Computed values

Q: What does DFT-r2SCAN give for Ge3Si2C (P3m1, #156)?
A: The lattice constant a is 3.693 Å and the lattice constant c is 18.49 Å.